DFT results

Calculations on monoclinic ordered GeSe₀.₅Te₀.₅ [Cm] (biaxially strained by -1.5% in the (001) plane) with hybrid DFT (HSE06) yield a calculated smallest direct gap of 0.892 eV, an energy relative to the unstrained cell of 2.283 meV/atom and a mean in-plane stress, positive in tension of -0.931 GPa.
Calculations on C4H10Se [P1] with DFT (r2SCAN) yield a hole mass (harmonic mean over directions) of 3.871 m_e.